First-principles data

Compound & Case & Method & Remark & Result \\
\hline
chlorinated m-HfO2(-111) (2.3 terminal Cl/nm², 6.9 bridging Cl/nm²) & reaction Cl* + HfCp(NMe2)3 → NMe2* + Hf(C5H5)Cl(NMe2)2 (HfCp(NMe2)3 = (cyclopentadienyl)tris(dimethylamido)hafnium), 1.31 nm² surface unit cell, gas-phase pressure of 10 Pa & transition-state theory on rev-vdW-DF2//r2SCAN+rVV10 & this method missed its lab check on sticking probabilities; includes the strain of a crowded layer & kB T² d ln k/dT for the reaction from the adsorbed state at 250 °C 1.89 eV; log10 of the rate constant from the adsorbed state in s⁻¹ at 250 °C -7.3; log kb (base 10, backward reaction, s⁻¹) at 250 °C -6.1; log10 of the reaction probability per impingement at T = 250 °C -20.9 \\
clean TiN(100) & Mo(CO)6 adsorbed on a full inhibitor layer of isopropanol (bound by iPrOH → C3H7O* + ½ H2; 5.0 per nm²), less one molecule per cell,, cell footprint 1.78 nm² & rev-vdW-DF2//r2SCAN+rVV10 & not checked against measurements & E_ads of the molecule (negative = bound) -0.04 eV \\
amorphous SiO2 at an OH density of 4.1 per nm² on which Ru(cymene)(chd) has bound as O-Ru(cymene)(chd·H)* by taking H from a surface O-H* & H2 adsorbed, 1.45 nm² surface unit cell, gas-phase pressure of 10 Pa & transition-state theory on r2SCAN+rVV10 & not checked against measurements; one patch of a glass that a learned potential made; the precursor's own reaction is doubtful; the slab has a lower form & log10 θ_mol,eq (fractional, non-reactive) at 250 °C -6.4 \\
bare tungsten(110) & reaction [C4H9S]* + AlMe2(OiPr) → Me* + [C4H9S]AlMe(OiPr) (AlMe2(OiPr) = isopropoxodimethylaluminium) at a full inhibitor layer of butanethiol (bound by BuSH → C4H9S* + ½ H2; 6.1 per nm²), less one molecule per cell,, cell footprint 1.48 nm² & r2SCAN+rVV10 & not checked against measurements; the reference layer relaxed to a lower form & overall reaction energy, separated reactants to separated products 1.69 eV \\
bare Cu(111) & reaction AlEt3 → AlEt2* + Et* (AlEt3 = triethylaluminium) at a full inhibitor layer of aniline (bound by aniline → C6H6N* + ½ H2; 5.4 per nm²), 1.48 nm² cell, gas at 10 Pa & transition-state theory on r2SCAN+rVV10 & not checked against measurements; a structure isn't fully relaxed; a surface atom is drawn up, over an unknown barrier; an inhibitor lifts off the surface, over an unknown barrier; from a constrained structure, not a true saddle; includes a rearrangement of the surface; the final products' energy is unknown; the inhibitors move aside, over an unknown barrier; with estimated vibrations & log10 of the site-normalized net reaction rate in s⁻¹ at 150 °C, with competing channels neglected -48.9; log10 of the site-normalized net reaction rate in s⁻¹ at 250 °C, with competing channels neglected -39.9; log10 of the site-normalized net reaction rate in s⁻¹ at 350 °C, with competing channels neglected -33.8 \\
bare ruthenium(0001) & reaction CoCp2 → C10H9Co* + H* (by C-H scission; CoCp2 = bis(cyclopentadienyl)cobalt) at a full inhibitor layer of butanethiol (bound by BuSH → C4H9S* + ½ H2; 5.7 per nm²), 1.57 nm² surface unit cell, gas-phase pressure of 10 Pa & transition-state theory on r2SCAN+rVV10 & not checked against measurements; a structure isn't fully relaxed; from a constrained structure, not a true saddle; the inhibitors move aside, over an unknown barrier; with estimated vibrations & kB T² d ln k/dT for the reaction from the adsorbed state at 250 °C 4.55 eV; log10 of the pre-exponential factor for the reaction from the adsorbed state in s⁻¹ at 250 °C 11.7; log10 of the rate constant from the adsorbed state in s⁻¹ at 250 °C -32.1; log10 of the reaction probability per impingement at T = 250 °C -44.6 \\